Calculations on Mn<sub>2</sub>NCl (space group P-4m2) with SCAN yield a mean density of states in a window of roughly ±0.2 eV centred on E<sub>F</sub> of 0.695 states/eV per atom, a ⟨v<sub>F</sub>⟩ of 2.267 10⁵ m/s, a spin polarisation in the vicinity of the Fermi level of -12.17 % and a maximum spin magnetic moment on a single atom of 3.134 μ_B.